First-principles data

r2SCAN+SOC run on Cs3ClBr2 [P-3m1], (10-10) surface, 8.7 Å film (remark: doubtful: it includes the strain energy of another functional's geometry) finished: specific surface energy = 0.26 J/m^2
DFT (LDA) run on orthorhombic VMo₂ (010) surface [Cmcm], d_slab = 19.5 Å finished: workfunction = 4.78 eV
DFT-PBEsol run on hexagonal NiWP₂ (101̄0) surface [P6₃/mmc], d_slab = 14.4 Å finished: average DOS within approximately ±0.2 eV of the Fermi level = 0.427 states/eV per atom
r2SCAN+D3(BJ) run on monoclinic TaSn₃S₈ [C2/m], 2D slab, 2-layer finished: workfunction = 5.57 eV
DFT-r2SCAN run on CaAgGe2, (010) film, about 8 Å thick (on the ordered crystal's own axes), with Cu for the outermost Ag finished: workfunction = 4.00 eV
r2SCAN+rVV10 run on rhombohedral ZnBi₂MnO₆ [R3], neutral Zn-on-Bi antisite (site 1 of 2), 30-atom supercell (remark: doubtful) finished: computed widest band gap in the vicinity of the Fermi level = 0.940 eV
DFT-PBEsol run on tetragonal FeCoPt (100) surface [I4mm], d_slab = 4.0 Å finished: specific surface energy = 2.38 J/m^2
DFT-HSE06 run on tetragonal Mg₂Y₃Sc [P4/mmm] finished: average DOS within approximately ±0.2 eV of the Fermi level = 1.028 states/eV per atom